Calculated properties

Crystal; Space group; Method; Result
ZrHfSb; No. 62; r²SCAN; "nearest-neighbour Hf–Sb distance 2.85 Å; nearest-neighbour Zr–Sb distance 2.96 Å"
ZnCo2La6; No. 71; r²SCAN; "nearest-neighbour La–Co distance 2.51 Å; nearest-neighbour La–Zn distance 3.05 Å"
Li2MgI2Br2; Cmmm; r2SCAN+rVV10; "nearest-neighbour Mg–Br distance 2.70 Å; nearest-neighbour Li–Br distance 2.84 Å; nearest-neighbour Mg–I distance 2.88 Å"
ZnFe8Nb3; No. 160; r²SCAN; "smallest iron–iron separation d_min 2.40 Å; nearest-neighbour Nb–Fe distance 2.79 Å; nearest-neighbour Fe–Zn distance 2.81 Å"
MgRh2Bi; I4/mmm; r²SCAN; "nearest-neighbour Mg–Rh distance 2.81 Å; nearest-neighbour Rh–Bi distance 2.81 Å"
Pd4TiZr2P4; No. 6; r²SCAN; "nearest-neighbour Pd–P distance 2.40 Å; nearest-neighbour Ti–P distance 2.46 Å; nearest-neighbour Zr–P distance 2.66 Å"
Sn2CeNa3S6; No. 12; r²SCAN; "nearest-neighbour Ce–S distance 2.76 Å; nearest-neighbour Sn–S distance 2.78 Å; nearest-neighbour Na–S distance 2.91 Å"
ScBaLiTe3; No. 63; r2SCAN+rVV10; "nearest-neighbour Li–Te distance 2.65 Å; nearest-neighbour Sc–Te distance 2.94 Å; nearest-neighbour Ba–Te distance 3.46 Å"
Pt3Ca3Ge; No. 12; r²SCAN; "nearest-neighbour Pt–Ge distance 2.46 Å; smallest platinum–platinum separation d_min 2.67 Å; nearest-neighbour Ca–Pt distance 2.99 Å; nearest-neighbour Ca–Ge distance 3.04 Å"
CuPd3Sr4; No. 25; r²SCAN; "nearest-neighbour Pd–Cu distance 2.59 Å; smallest palladium–palladium separation d_min 2.80 Å; nearest-neighbour Sr–Pd distance 3.12 Å; nearest-neighbour Sr–Cu distance 3.14 Å"
CdAcCsTe3; No. 63; r2SCAN+rVV10; "nearest-neighbour Cd–Te distance 2.81 Å; nearest-neighbour Ac–Te distance 3.31 Å; nearest-neighbour Cs–Te distance 3.83 Å"
Zn2AuMgLa; No. 44; r²SCAN; "smallest zinc–zinc separation d_min 2.64 Å; nearest-neighbour Au–Zn distance 2.65 Å; nearest-neighbour Mg–Zn distance 2.71 Å; nearest-neighbour La–Au distance 3.23 Å"
AgCu6Pd; No. 123; r²SCAN; "smallest copper–copper separation d_min 2.59 Å; nearest-neighbour Pd–Cu distance 2.59 Å; nearest-neighbour Cu–Ag distance 2.62 Å"
Ag6Zn3F14; P3; r²SCAN; "nearest-neighbour Zn–F distance 1.87 Å; nearest-neighbour Ag–F distance 2.30 Å"
CuCaSr; No. 12; r²SCAN; "smallest copper–copper separation d_min 2.52 Å; nearest-neighbour Ca–Cu distance 3.07 Å; nearest-neighbour Sr–Cu distance 3.14 Å"
NbS3Br; No. 12; r2SCAN+rVV10; "smallest sulfur–sulfur separation d_min 2.05 Å; nearest-neighbour Nb–S distance 2.49 Å; nearest-neighbour Nb–Br distance 2.68 Å"
MgZrNiIr; F-43m; r²SCAN; "nearest-neighbour Mg–Ir distance 2.74 Å; nearest-neighbour Zr–Ni distance 2.74 Å"
C28H32Br2CuN8O2; P-1; r2SCAN+rVV10; "nearest-neighbour H–O distance 0.98 Å; nearest-neighbour H–C distance 1.08 Å; nearest-neighbour N–C distance 1.32 Å; smallest carbon–carbon separation d_min 1.36 Å; nearest-neighbour N–Cu distance 1.99 Å; nearest-neighbour H–Br distance 2.28 Å"
Ga4In2Ca3; No. 12; r²SCAN; "smallest gallium–gallium separation d_min 2.56 Å; nearest-neighbour In–Ga distance 2.70 Å; nearest-neighbour Ca–Ga distance 3.02 Å"
Zr6Si2P; P-62m; r²SCAN; "nearest-neighbour Zr–P distance 2.65 Å; nearest-neighbour Zr–Si distance 2.77 Å"
CuPtYSi2; No. 129; r²SCAN; "nearest-neighbour Cu–Si distance 2.41 Å; nearest-neighbour Pt–Si distance 2.41 Å; nearest-neighbour Y–Si distance 3.07 Å"
Ga4Pt2ScSr; No. 38; r²SCAN; "smallest gallium–gallium separation d_min 2.56 Å; nearest-neighbour Pt–Ga distance 2.59 Å; nearest-neighbour Sr–Pt distance 2.90 Å; nearest-neighbour Sc–Pt distance 2.91 Å"
Al3Rh7; No. 12; r²SCAN; nearest-neighbour Rh–Al distance 2.48 Å
Ag2YSr; No. 123; r²SCAN; "nearest-neighbour Y–Ag distance 3.08 Å; nearest-neighbour Sr–Ag distance 3.45 Å"